[r²SCAN] HfZrGeO6 [P3m1]: mean electron mass = 1.25 electron masses
[optB88-vdW] Al1 Cl6 Ir1 [C2/m] (remark: doubtful): mean electron mass = 3.02 electron masses
[HSE06] Sn1 Te4 Y2 [Cm], P = 0.5 GPa: mean electron mass = 0.34 electron masses
[PBEsol] Cd6 Mg1 S7 [R3m], (0001) biaxial strain, ε = +0.75%: mean electron mass = 0.14 electron masses
[SOGGA11] Br1 Cl1 F1 H3 Pb1 [Pnma]: mean electron mass = 2.41 electron masses
[HSE06+D3(BJ)] C3H3N7S3 [P-1] (remark: doubtful): mean electron mass = 1.39 electron masses
[LDA] Cu2TiSe2Te [Imm2]: mean electron mass = 1.07 electron masses
[PBEsol] Al4 As1 Ga1 P4 [R3m], applied [0001]–[11-20] shear of +3.6%: mean electron mass = 0.33 electron masses
[r²SCAN] Au1 Cl6 Cs2 Cu1 [I4/mmm]: mean electron mass = 0.31 electron masses
[PBEsol+D3(BJ)] C22H10Cl4N2 [P-1], P = 4 GPa: mean electron mass = 1.27 electron masses
[PBEsol] As1 P1 Pb2 Rb2 [P3m1]: mean electron mass = 0.36 electron masses
[PBEsol] Pb2GeF8 [C2/m]: mean electron mass = 0.83 electron masses
[LDA] Pb1 Te6 Zn5 [P3m1]: mean electron mass = 0.69 electron masses
[PBEsol] Be1 Mg3 Te4 [P-4m2]: mean electron mass = 0.26 electron masses
[PBEsol] Cl5 Cs2 Ni1 [P4/mmm] (remark: doubtful): mean electron mass = 1.75 electron masses
[PBEsol] As1 Ga2 In3 P4 [I-4m2], P = 1.5 GPa: mean electron mass = 0.06 electron masses